Simulation summary

When CsCl-type iron monosilicide (-2% biaxial strain in the (110) plane) is calculated with r²SCAN, the lowest optical phonon frequency at Γ (imaginary shown as negative) is 313.3 cm-1.
When InAlPSb (P21/m) is calculated with r²SCAN, the volume per atom is 23 Å³/atom.
When Ge₂Si₂TiV (F222) is calculated with r²SCAN, the E_f is -0.3 eV per atom.
When niobium digermanide (I4/mmm) is calculated with PBEsol+DMFT, the largest long-lived d-shell local moment in the paramagnetic state is 0.063 μ_B, the maximum short-time (τ = 0) d-shell moment is 1.732 μ_B and the quasiparticle mass enhancement 1/Z is 1.076.
When CSi₃Sn₂ (Imm2) (+1.5% biaxial strain in the (100) plane) is calculated with HSE03, the volume per atom is 21 Å³/atom.
When In2Ga3P4Sb (R3m) (+0.8% biaxial strain in the (0001) plane) is calculated with SOGGA, the strain energy per atom is 1.270 meV per atom and the ⟨σ∥⟩ (tension positive) is 1.155 GPa.
We ran PET-OMat-S (machine-learned potential) on IrNi₇ (Fm3̄m) and found that its polycrystalline longitudinal elastic wave velocity vl is 5.533 km s⁻¹, its polycrystalline shear wave velocity is 2.955 km s⁻¹ and its Debye characteristic temperature from elastic data is 437.1 K.
When ordered Mg₀.₂₅Cd₀.₇₅S (P4̄3m) is calculated with MS2, the calculated smallest direct gap is 2.032 eV.
When BaSi₃Zn (I4̄m2) is calculated with r²SCAN+D4+SOC, the calculated band gap is 0.0 eV.
When Ag₂AuMg₃Pd₆ (C2/m) (+0.8% biaxial strain in the (001) plane) is calculated with r²SCAN, the lowest optical phonon frequency at Γ (imaginary shown as negative) is 51.48 cm-1.
We ran BLYP on Al₉MoNb₂ (Fmmm) (remark: doubtful: it includes the strain energy of another functional's geometry) and found that its NbAl₃–MoAl₃ mixing energy (I4/mmm endmembers as reference) is -3.383 meV per atom.
When Cu₂PtRhTe₈ (C2/m) is calculated with PET-OMat-S (machine-learned potential), the polycrystalline shear wave velocity is 1.586 km s⁻¹ and the Debye characteristic temperature from elastic data is 177.7 K.
We ran EAM (force field) on Au₅Ta (C2/m) (-1.5% biaxial strain in the (001) plane) (remark: doubtful: it relaxed to a cell whose proportions differ from the given one's by over 8%) and found that its lowest optical phonon frequency at Γ (imaginary shown as negative) is 30.66 cm-1.
When lithium hafnium chloride (R3̄) (-1% uniaxial strain along [11-20]) is calculated with mBEEF, the calculated smallest direct gap is 4.831 eV.
When Ga2B2As3Sb (Cm) is calculated with GGA-PBEsol, the Voigt–Reuss–Hill shear modulus is 55.60 GPa, the aggregate Young's modulus Y (VRH) is 137.4 GPa, the Poisson's ratio from the Hill-averaged bulk and shear moduli is 0.236, the empirically predicted hardness HV is 8.396 GPa, the polycrystalline longitudinal elastic wave velocity vl is 5.365 km s⁻¹ and the polycrystalline shear wave velocity is 3.155 km s⁻¹.
When AuCl₂CuS₄ (C2) is calculated with PBEsol+DMFT, the largest long-lived d-shell local moment in the paramagnetic state is 0.007 μ_B and the maximum short-time (τ = 0) d-shell moment is 0.455 μ_B.